Simulation summary

We ran LAK on r²SCAN geometries on a Ga atom (with a share of the trapped electrons; neighbours O at 1.92, 1.97 and 1.98 Å; nearest metal Ga at 2.60 Å; 2.16 Å from the defect) at an O vacancy holding one H (charge -1; as H on metal; the missing O was bonded to 1 In, 1 Ga and 1 Zn; nearest metals Zn at 2.0 Å, In at 2.1 Å, Ga at 2.2 Å, Ga at 2.6 Å and Ga at 2.9 Å) in non-crystalline InGaZnO4 (remark: such values missed their lab check; a learned potential made the glass; it may ionize in a larger cell; metals trap two of the electrons, and in HSE06 such forms are almost never as stable as charge +1) and found that its quadrupole coupling C_Q of ⁷¹Ga is -28.0 MHz and its field-gradient asymmetry η is 0.64.